Simulation summary

According to r2SCAN, the Ni_Pt[0] defect in rhombohedral Ca3Pt2Ni7 (space group R-3m) (supercell size: 36 atoms) (remark: doubtful) has a total magnetization of the cell of 8.698 μ_B.
According to LDA, the Sb_Se defect (next to 1 Cu and 2 In) in tetragonal CuIn4AlSe8 (space group P-42m) (site fraction 1/16) (remark: doubtful) has a total magnetization of the cell of 0.301 μ_B and a maximum spin magnetic moment on a single atom of 0.063 μ_B.
At the TPSS level, the In_Cu defect in cubic CuBC4N4 (space group P-43m) (site fraction 1/4) shows a total magnetization of the cell of 2 μ_B.
According to vdW-DF-cx, the Sc_Ti defect in half-Heusler TiRhSb (space group F-43m) (site fraction 1/8) (remark: doubtful) has a total magnetization of the cell of 0.336 μ_B and a maximum spin magnetic moment on a single atom of 0.038 μ_B.
According to PBEsol, the Vac_Cr[0] defect (site 2 of 2) in tetragonal Cr2Ti2NbN5 (space group I4mm) (supercell size: 50 atoms) (remark: not the ground state; doubtful) has a total magnetization of the cell of 19.32 μ_B.
At the LDA level, the Al_C defect (site 1 of 2) in hexagonal graphite (C) (site fraction 1/48) (remark: doubtful) shows a total magnetization of the cell of 0.004 μ_B and a maximum spin magnetic moment on a single atom of 0.000 μ_B.
At the MS0 level, Nb substituting for In in chalcopyrite AgInSe2 (space group I-42d) (1 in 8) shows a total magnetization of the cell of 1.926 μ_B and a maximum spin magnetic moment on a single atom of 1.302 μ_B.
According to r2SCAN, the Ru_V defect in t-LaVO4 (site fraction 1/6) has a total magnetization of the cell of 1 μ_B and a maximum spin magnetic moment on a single atom of 0.652 μ_B.